With r²SCAN+rVV10, we obtain for a vacuum-separated ZrO$_2$ (011) slab containing 8 cation planes and constructed from the non-centrosymmetric orthorhombic structure (space group Pca2_1) (P ∥ c, 1 HF(ads) per face, 38 Å² cell) (remark: not checked against measurements; it may have no barrier to the lower form; only metastable) a bulk-normalized polar displacement at the slab center (component along the bulk polarization) of 62 %, a magnitude of the in-plane cation–anion polar displacement at the film center of 0.189 Å and a polar shift of the cation sublattice against the anion sublattice at the slab center, toward the positive face of 0.066 Å.
Calculations on a vacuum-separated Hf$_{0.5}$Zr$_{0.5}$O$_2$ (110) slab containing 8 cation planes and constructed from the non-centrosymmetric orthorhombic structure (space group Pca2_1) (P along c, Hf and Zr ordered on alternate planes, 1 NH substituted for as many O per 37 Å² on each face) with r²SCAN+rVV10 (remark: not checked against measurements) yield a bulk-normalized polar displacement at the slab center (component along the bulk polarization) of 98 %, a magnitude of the in-plane cation–anion polar displacement at the film center of 0.283 Å and an out-of-plane polar displacement of cations relative to anions at the film centre (magnitude) of 0.000 Å.